At the r2SCAN-D4/SMD//B3LYP-D4 with no outer waters level, the aqueous conversion of [Ru(C3H6NO2)(H2O)4]²⁺ (octahedral, doublet, ligand bound by 1 amine N and 1 carboxyl O) to [Ru(C3H7NO2)(OH)(H2O)4]²⁺ (octahedral, doublet, ligand bound by 1 carboxyl O, protonated at amine N) (balanced by liquid water; ligand, in any protonation state: L-alaninate) (remark: not checked against measurements) shows a standard Gibbs energy change at 25 °C of 14.2 kJ/mol.